formula	symmetry	functional	remark	result
CoCuP	F-43m	MACE-MPA-0 (machine-learned potential)	without LO-TO splitting	highest optical phonon frequency at Γ 328 1/cm
GaAg2LuS4	I-4	r2SCAN meta-GGA	-	electron effective mass 0.29 m₀